Computed values

Compound	Symmetry	Theory	Result
Y3CoGa3Si2	P-62m	DFT-r2SCAN	mean Bader charge on yttrium atoms 1.57 e; mean Bader charge on cobalt atoms -0.82 e; mean Bader charge on gallium atoms -0.28 e; mean Bader charge on silicon atoms -1.53 e
La-Ti-Ta-Ir compound LaTiTaIr2	I-4m2, No. 119	DFT-r2SCAN	E_f -0.8 eV atom⁻¹
La-Zr-Sn compound La2Zr3Sn4	P2_1/c, No. 14	DFT-r2SCAN	ρλ product along the least favorable axis 45.7 ×10⁻¹⁶ Ω m²; current spin polarisation P 6 %
CoPdP2O7	C2	r²SCAN+U	n-type DOS effective mass 7.5 m_0; effective density of states for electrons at T = 300 K 5.1e+20 cm⁻³; E(next same-spin CB) − E(lowest CB) 0.36 eV; mh 10 m_0; valence-band density-of-states effective mass 11 m_0; Nv at 300 K 8.7e+20 cm⁻³
RbKOs2O8	I-4m2	DFT-r2SCAN	electron band mass 14.00 m_0
RbSb3Se5	P21/c	r²SCAN+rVV10	principal EFG component Vzz at the Rb site 3.05 ×10²¹ V/m²; (Vxx − Vyy)/Vzz at the Rb site 0.54; Rb quadrupolar coupling constant CQ (absolute value) 9.84 MHz; highest Rb NQR frequency 5.16 MHz
C26H36N4O8Zn	P-1, No. 2	r²SCAN+rVV10	bulk modulus B 14 GPa
Ca-Rh-Al compound Ca2Rh2Al3	C2/m, No. 12	DFT-r2SCAN	interband part of Im ε(ω) at a photon energy of 0.5 eV 59; interband part of Im ε(ω) at a photon energy of 0.75 eV 39; interband part of Im ε(ω) at a photon energy of 1 eV 34; interband part of Im ε(ω) at a photon energy of 1.25 eV 24; interband part of Im ε(ω) at a photon energy of 1.5 eV 18; interband part of Im ε(ω) at a photon energy of 2 eV 9.1
thallium manganese bromide Tl2Mn3Br8	C2/m, No. 12	r²SCAN+U+rVV10	average QTAIM atomic volume of Tl 33.3 Å3; average QTAIM atomic volume of Mn 12.3 Å3; average QTAIM atomic volume of Br 36.3 Å3
Ni-Pt-Au compound Ni14PtAu	Amm2, No. 38	DFT-r2SCAN	Pt spin moment magnitude (with SOC) 0.29 μB; total spin moment (SOC included) 10.96 μB per formula unit
SnGeP2	Ima2, No. 46	DFT-r2SCAN	Sn 5s partial density of states at the Fermi level per eV per Sn atom 0.10; Sn 5p partial density of states at the Fermi level per eV per Sn atom 0.16; Ge 4s partial density of states at the Fermi level per eV per Ge atom 0.11; Ge 4p partial density of states at the Fermi level per eV per Ge atom 0.16; P 3p partial density of states at the Fermi level per eV per P atom 0.16
Ca2AsP	R3m	r²SCAN+rVV10 shifted to the HSE06 gap	refractive index in the long-wavelength limit 2.88; ε_inf 8.31; refractive index at 589 nm 3.42; optical birefringence (λ → ∞) 0.856; Δn(589 nm) 1.726; optical absorption edge at 1 μm⁻¹ (direct transitions only) 1.19 eV